At the r2SCAN level, Sc2GaAlO6 (11-2) (P21/c) shows an ionization potential (IP) of 6.88 eV.